When the (010) surface of Li2ZnPtTi2O8 (P212121) (on: cation) is calculated with DFT (r2SCAN) (remark: with the H2O split), the H2O adsorption energy (ΔE_ads) at a cationic metal or metalloid center is -1.48 eV and the adsorption energy difference (H2O minus NH3) at a metal or metalloid cation site is 0.40 eV. We ran DFT (r2SCAN) on the (100) facet of IrO4Y (#14) and found that its H2O adsorption energy (ΔE_ads) at a cationic metal or metalloid center is -1.17 eV, its NH3 adsorption energy (ΔE_ads) at a cationic metal or metalloid center is -1.05 eV and its adsorption energy difference (H2O minus NH3) at a metal or metalloid cation site is -0.12 eV. We ran DFT (r2SCAN) on the (110) surface of BAsO4 (C2221) and found that its H2O adsorption energy (ΔE_ads) at a cationic metal or metalloid center is -0.78 eV. When the (100) facet of Cr2Mo3O12 (#15) is calculated with r2SCAN+U, the H2O adsorption energy (ΔE_ads) at a cationic metal or metalloid center is -1.47 eV, the NH3 adsorption energy (ΔE_ads) at a cationic metal or metalloid center is -1.67 eV and the adsorption energy difference (H2O minus NH3) at a metal or metalloid cation site is 0.19 eV. When the (100) facet of cubic HfMo2O8 (#198) (on: cation) is calculated with DFT (r2SCAN), the H2O adsorption energy (ΔE_ads) at a cationic metal or metalloid center is -1.33 eV, the NH3 adsorption energy (ΔE_ads) at a cationic metal or metalloid center is -1.57 eV and the adsorption energy difference (H2O minus NH3) at a metal or metalloid cation site is 0.25 eV. We ran DFT (r2SCAN) on the (110) facet of Cu2Mo2O8Zn (#14) (on: cation) and found that its H2O adsorption energy (ΔE_ads) at a cationic metal or metalloid center is -0.81 eV, its NH3 adsorption energy (ΔE_ads) at a cationic metal or metalloid center is -1.05 eV and its adsorption energy difference (H2O minus NH3) at a metal or metalloid cation site is 0.24 eV. We ran DFT (r2SCAN) on the (10-3) facet of GaIrO12W2Y2 (#4) (on: cation) and found that its H2O adsorption energy (ΔE_ads) at a cationic metal or metalloid center is -1.93 eV, its NH3 adsorption energy (ΔE_ads) at a cationic metal or metalloid center is -2.54 eV and its adsorption energy difference (H2O minus NH3) at a metal or metalloid cation site is 0.62 eV. We ran DFT (r2SCAN) on the (010) surface of HfTiO4 (C2/c) and found that its H2O adsorption energy (ΔE_ads) at a cationic metal or metalloid center is -0.91 eV, its NH3 adsorption energy (ΔE_ads) at a cationic metal or metalloid center is -1.03 eV and its adsorption energy difference (H2O minus NH3) at a metal or metalloid cation site is 0.12 eV. When the (0001) surface of ZnMnTeO6 (P312) (on: cation) is calculated with r2SCAN+U, the H2O adsorption energy (ΔE_ads) at a cationic metal or metalloid center is -1.08 eV, the NH3 adsorption energy (ΔE_ads) at a cationic metal or metalloid center is -1.50 eV and the adsorption energy difference (H2O minus NH3) at a metal or metalloid cation site is 0.42 eV. We ran r2SCAN+U on the (010) facet of Cu3O4V (#31) and found that its H2O adsorption energy (ΔE_ads) at a cationic metal or metalloid center is -0.45 eV, its NH3 adsorption energy (ΔE_ads) at a cationic metal or metalloid center is -0.68 eV and its adsorption energy difference (H2O minus NH3) at a metal or metalloid cation site is 0.23 eV. When the (0001) facet of HgMnO6Te (#149) (on: cation) is calculated with r2SCAN+U, the H2O adsorption energy (ΔE_ads) at a cationic metal or metalloid center is -1.09 eV, the NH3 adsorption energy (ΔE_ads) at a cationic metal or metalloid center is -1.46 eV and the adsorption energy difference (H2O minus NH3) at a metal or metalloid cation site is 0.37 eV. We ran DFT (r2SCAN) on the (20-1) facet of MoO8RbVZn2 (#14) (on: cation) and found that its H2O adsorption energy (ΔE_ads) at a cationic metal or metalloid center is -0.76 eV, its NH3 adsorption energy (ΔE_ads) at a cationic metal or metalloid center is -1.13 eV and its adsorption energy difference (H2O minus NH3) at a metal or metalloid cation site is 0.37 eV. When the (001) facet of O2Ti(B) (on: cation) is calculated with r2SCAN+U, the H2O adsorption energy (ΔE_ads) at a cationic metal or metalloid center is -0.57 eV, the NH3 adsorption energy (ΔE_ads) at a cationic metal or metalloid center is -0.73 eV and the adsorption energy difference (H2O minus NH3) at a metal or metalloid cation site is 0.16 eV. We ran r2SCAN+U on the (001) facet of O24VZr11 (#1) (remark: with the H2O split) and found that its H2O adsorption energy (ΔE_ads) at a cationic metal or metalloid center is -1.46 eV and its adsorption energy difference (CO minus H2O) at a metal or metalloid cation site is 0.98 eV. We ran DFT (r2SCAN) on the (100) facet of Ga3IrO6 (#11) (on: cation) and found that its H2O adsorption energy (ΔE_ads) at a cationic metal or metalloid center is -1.42 eV, its NH3 adsorption energy (ΔE_ads) at a cationic metal or metalloid center is -2.14 eV and its adsorption energy difference (H2O minus NH3) at a metal or metalloid cation site is 0.71 eV. We ran DFT (r2SCAN) on the (10-2) surface of Y2IrO6 (P21/c) and found that its H2O adsorption energy (ΔE_ads) at a cationic metal or metalloid center is -1.23 eV, its NH3 adsorption energy (ΔE_ads) at a cationic metal or metalloid center is -1.28 eV and its adsorption energy difference (H2O minus NH3) at a metal or metalloid cation site is 0.05 eV.